GaSc$_{3}$B (#221); GGA-PBEsol; total magnetic moment per atom: 0.00 μB per atom
InHfS2 (P63/mmc); rev-vdW-DF2 (remark: the magnetic order is undecided); total magnetic moment per atom: 0.04 μB per atom